Computed values

With PBEsol on HSE06 geometries, we obtain for Cu at the Hf position (Cu_{Hf}) in monoclinic HfO2 (P21/c, #14) (charge -2, spin 1/2, about C1 symmetry, nucleus: Cu with 4 O at 1.91 to 2.11 Å, part of the defect and with the most spin) (remark: transition-metal guests' couplings missed their lab check; the orbital term is left out, and may be large) an axial hyperfine parameter b of copper-63 (A∥ = a_iso + 2b) of -228 MHz.
Calculations on Cu at the Si position (Cu_{Si}) in Si2N2O (Cmc21, #36) (charge -2, spin 1/2, about C1 symmetry, nucleus: Cu with 1 O at 1.85 Å and 3 N at 1.89 to 2.02 Å, part of the defect and with the most spin) with DD-PBE0 on HSE06 geometries (remark: transition-metal guests' couplings missed their lab check; the orbital term is left out, and may be large) yield an axial hyperfine parameter b of copper-63 (A∥ = a_iso + 2b) of 254 MHz.
Calculations on Cu on Ga's site in β-Ga2O3 (C2/m) (charge -1, spin 1/2, on the Ga site with 6 O at a mean 2.00 Å, about C1 symmetry, nucleus: Cu with 6 O at 1.95 to 2.25 Å, part of the defect and with the most spin) with PBEsol on HSE06 geometries (remark: transition-metal guests' couplings missed their lab check; the orbital term is left out, and may be large) yield an axial hyperfine parameter b of copper-63 (A∥ = a_iso + 2b) of 240 MHz.
With hybrid DFT (HSE06), we obtain for Cu at the Zn position (Cu_{Zn}) in wurtzite ZnO (P63mc, #186) (charge 0, spin 1/2, about Cs symmetry, nucleus: Cu with 4 O at 1.89 to 2.01 Å, part of the defect and with the most spin) (remark: transition-metal guests' couplings missed their lab check; its structure isn't quite that of the measured centre; the orbital term is left out, and may be large) an axial hyperfine parameter b of copper-63 (A∥ = a_iso + 2b) of 305 MHz.
With DD-PBE0 on HSE06 geometries, we obtain for Cu at the Ge position (Cu_{Ge}) in rutile GeO2 (charge -1, spin 1, about D2h symmetry, nucleus: Cu with 6 O at 1.94 to 1.96 Å, part of the defect and with the most spin) (remark: transition-metal guests' couplings missed their lab check; the orbital term is left out, and may be large) an axial hyperfine parameter b of copper-63 (A∥ = a_iso + 2b) of -14.9 MHz.
Calculations on Cu at the Si position (Cu_{Si}) in α-quartz SiO2 (P3221, #154) (charge 0, spin 3/2, about C2 symmetry, nucleus: Cu with 4 O at 1.78 to 1.79 Å, part of the defect and with the most spin) with DD-PBE0 on HSE06 geometries (remark: transition-metal guests' couplings missed their lab check; the orbital term is left out, and may be large) yield an axial hyperfine parameter b of copper-63 (A∥ = a_iso + 2b) of 13.2 MHz.
With hybrid DFT (HSE06), we obtain for Cu at the Si position (Cu_{Si}) in 4H-SiC (P63mc, #186) (4H polytype, charge 0, spin 3/2, on the hexagonal site of Si, about C3v symmetry, nucleus: Cu with 4 C at 2.01 to 2.02 Å, part of the defect and with the most spin) (remark: transition-metal guests' couplings missed their lab check; the orbital term is left out, and may be large) an axial hyperfine parameter b of copper-63 (A∥ = a_iso + 2b) of 0.24 MHz.
With PBEsol on HSE06 geometries, we obtain for Cu at the Hf position (Cu_{Hf}) in HfZrO4 (hafnium zirconium oxide) (Pc, #7) (polar orthorhombic phase, Hf and Zr in alternate (001) planes, charge 0, spin 3/2, about C1 symmetry, nucleus: Cu with 6 O at 1.96 to 2.17 Å, part of the defect and with the most spin) (remark: transition-metal guests' couplings missed their lab check; a lower, rearranged state exists; the orbital term is left out, and may be large) an axial hyperfine parameter b of copper-63 (A∥ = a_iso + 2b) of 12.0 MHz.
With hybrid DFT (HSE06), we obtain for Cu at the Ga position (Cu_{Ga}) in wurtzite GaN (charge +1, spin 3/2, about C3v symmetry, nucleus: Cu with 4 N at 1.96 Å, part of the defect and with the most spin) (remark: transition-metal guests' couplings missed their lab check; the orbital term is left out, and may be large) an axial hyperfine parameter b of copper-63 (A∥ = a_iso + 2b) of 2.16 MHz.
With r²SCAN on HSE06 geometries, we obtain for Cu at the Zr position (Cu_{Zr}) in monoclinic ZrO2 (charge -2, spin 1/2, about C1 symmetry, nucleus: Cu with 4 O at 1.91 to 2.10 Å, part of the defect and with the most spin) (remark: transition-metal guests' couplings missed their lab check; the orbital term is left out, and may be large) an axial hyperfine parameter b of copper-63 (A∥ = a_iso + 2b) of -254 MHz.
With PBEsol on HSE06 geometries, we obtain for substitutional Cu (Cu_{C}) in C (Fd-3m, #227) (charge +1, spin 1, about C3v symmetry, nucleus: Cu with 7 C at 1.79 to 2.48 Å, part of the defect and with the most spin) (remark: transition-metal guests' couplings missed their lab check; the orbital term is left out, and may be large) an axial hyperfine parameter b of copper-63 (A∥ = a_iso + 2b) of -78.5 MHz.
With DD-PBE0 on HSE06 geometries, we obtain for Zn on Si's site next to interstitial Cu in diamond cubic Si (Fd-3m) (charge 0, spin 1/2, about Cs symmetry, nucleus: Cu with 1 Zn at 2.32 Å and 7 Si at 2.52 to 2.89 Å, part of the defect, 2.53 Å from the atom with the most spin) (remark: transition-metal guests' couplings missed their lab check; the orbital term is left out, and may be large) an axial hyperfine parameter b of copper-63 (A∥ = a_iso + 2b) of -21.2 MHz.
Calculations on Cu on Ti's site in anatase TiO2 (I41/amd) (charge -2, spin 1/2, about C2v symmetry, nucleus: Cu with 6 O at 1.95 to 2.32 Å, part of the defect and with the most spin) with hybrid DFT (HSE06) (remark: transition-metal guests' couplings missed their lab check; the orbital term is left out, and may be large) yield an axial hyperfine parameter b of copper-63 (A∥ = a_iso + 2b) of -292 MHz.
With r²SCAN on HSE06 geometries, we obtain for Cu at the In position (Cu_{In}) in cubic In2O3 (charge -1, spin 1/2, on the In site with 6 O at a mean 2.19 Å, about C2 symmetry, nucleus: Cu with 4 O at 1.99 to 2.17 Å, part of the defect and with the most spin) (remark: transition-metal guests' couplings missed their lab check; the orbital term is left out, and may be large) an axial hyperfine parameter b of copper-63 (A∥ = a_iso + 2b) of -254 MHz.